formula & case & method & remark & dissolution energy at the most favourable site (referenced to the free gas, negative for binding, 5-cell median) [eV] \\
\hline
SiO2 glass & one Ar atom & rev-vdW-DF2 on r2SCAN+rVV10 geometries & not checked against measurements; a learned potential made the glass & -0.22 \\
organosilicate glass (SiCOH) with two methyl groups to three Si (modelled as Si27C18O45H54) & one CH4 molecule & rev-vdW-DF2 on r2SCAN+rVV10 geometries & not checked against measurements; the glass is a bond-switching model & -0.24 \\